Calculated properties

According to transition-state theory on HSE06-D3(BJ)//r2SCAN+rVV10 with a ωB97M-V cluster correction, the reaction Sn-O-H* + InMe3 → Sn-O-InMe2* + CH4 (next cycle's ligand exchange; following O-H* + SnCl4 → O-SnCl3* + HCl and then O-SnCl3* + H2O → O-SnCl2(OH)* + HCl and then O-SnCl2(OH)* + H2O → O-SnCl(OH)2* + HCl and then O-SnCl(OH)2* + H2O → O-Sn(OH)3* + HCl; the grafted Sn is bonded to one O and one OH of the surface) on α-cristobalite SiO2(101) with 4.9 single silanols per nm² (1.63 nm² cell) (remark: r2SCAN+rVV10 missed its lab check on barriers; other bonds change too; the starting surface has a lower form) has a log10 of the pseudo-first-order rate constant (s⁻¹) for reaction of a free site with the gas at 1 Torr and 200 °C of 1.5, a log10 of the pseudo-first-order rate constant (s⁻¹) for reaction of a free site with the gas at 1 Torr and 300 °C of 1.2, a log10 of the pseudo-first-order rate constant (s⁻¹) for reaction of a free site with the gas at 1 Torr and 400 °C of 0.9, a lg(k/s⁻¹) for passage over the barrier from the adsorbed state at 100 °C of 1.2, a lg(k/s⁻¹) for passage over the barrier from the adsorbed state at 200 °C of 3.4 and a lg(k/s⁻¹) for passage over the barrier from the adsorbed state at 300 °C of 4.9.